First-principles data

VHf2C3 (space group I4/mmm, no. 139) was studied in PBEsol, where its volume per atom equals 11.2 Å^3/atom.
Within r2SCAN, AgCdTi4 (space group Pmmn, no. 59) is found to have a volume per atom of 17.6 Å^3/atom.